First-principles data

| Crystal | Space group | Theory | Remark | net magnetization [μ_B/atom] |
|---|---|---|---|---|
| BaGdH6Rb | P-62m | DFT-r2SCAN | - | 0.00 |
| CsReO4 | I41/a | DFT-PBE | - | 0.00 |
| AlSn2Zr5 | I4/mcm | DFT-r2SCAN | the magnetic order is undecided | 0.06 |
| BaMnCoP2 | P4/mmm | DFT-r2SCAN | the magnetic order is undecided | 0.00 |
| CuKMn3Se4 | Cmme | DFT-r2SCAN | - | 0.00 |
| antimony selenide iodide (SbSeI) | Pnma | rev-vdW-DF2 | - | 0.00 |
| LuO3Rb3 | C2/m | DFT-HSE06 | - | 0.00 |
| FeGd2LuO6 | P2_1/c | DFT-r2SCAN | - | 0.00 |
| Au4BrCl3 | Pmm2 | r2SCAN+D4 | - | 0.00 |
| TlAgI2 | I4/mcm | DFT-HSE06 | - | 0.00 |
| BaRaSe2 | R-3m | r2SCANh | - | 0.00 |
| INa2NiO6 | C2/c | r2SCAN+U | the magnetic order is undecided | 0.10 |
| TiOsSb | P4/nmm | r2SCAN+rVV10 | - | 0.00 |
| GaGeHSr | P3m1 | r2SCANh | - | 0.00 |
| CuLaSn2 | Cmcm | DFT-r2SCAN | - | 0.00 |
| Co3VSe4 | P-43m | DFT-r2SCAN | - | 0.75 |